DFT results

Within HISS+SOC, triclinic GeH3F2NOS in P-1 (at p = 0.5 GPa) is found to have a computed smallest direct gap of 7.819 eV.
Li2CdSTe in P3m1 (+4.5% biaxial strain in the (0001) plane, other dimensions held) was studied in r2SCAN, where its direction-averaged hole mass mh (harmonic mean) equals 0.379 m_e, its E(ε) − E(0) equals 21.50 meV per atom and its mean biaxial stress (tension positive) equals 3.137 GPa.
Within rVV10, tetragonal MoFeS4Cl in P4/nmm is found to have a magnetic moment per atom of 0.00 μB per atom.
Within LDA, orthorhombic CH4N2O in Pnma is found to have a mean atomic volume of 7.4 Å^3/atom.
orthorhombic Hf2N2Se in Immm was studied in HSE06+BSE, where its optical reflectance for 589 nm light equals 25.27 % and its index of refraction at 589 nm equals 3.022.
Within HSE06, BaAl2HfO6 in R-3 is found to have an electron effective mass of 0.57 m_e.
cubic K3SF in Pm-3m was studied in evGW@r2SCAN, where its strong optical absorption onset E_onset at 10 μm⁻¹ equals 5.934 eV, its optical reflectance for 589 nm light equals 6.078 %, its index of refraction at 589 nm equals 1.654, its extinction coefficient k at 589 nm equals 0.000, its index of refraction at 193 nm equals 2.090 and its extinction coefficient k at 193 nm equals 0.240.
TaAlCo3Cu in R3m was studied in PBEsol, where its electronic DOS in a window of about ±0.2 eV centered on the Fermi energy equals 1.213 states/eV per atom, its spin polarization ratio near the Fermi energy equals -41.86 % and its largest single-site spin moment (m_max) equals 0.523 μB.
Within HSE06, B4P3As in Amm2 is found to have a computed band gap of 1.84 eV.
cubic PdRb2H6 in Fm-3m (+1% isotropic strain within the (001) plane) was studied in vdW-DF-C09 (remark: doubtful), where its direction-averaged hole mass mh (harmonic mean) equals 2.696 m_e.
Within HSE06, CsVCl6 in C2/m is found to have a density ρ of 2.452 g/cc, a nearest-neighbor distance averaged over all atoms of 2.427 Å, a cell length a of 10.86 Å, a lattice parameter b of 7.388 Å, a lattice parameter c of 8.173 Å and an angle between the a and c axes of the conventional cell of 125.0 degrees.
Within r2SCAN, orthorhombic In4Se3 (tetraindium triselenide) in Pnnm ([010], [001] shear strain component = +5.4%) is found to have an E(ε) − E(0) of 6.082 meV per atom and a stress in shear of 1.248 GPa.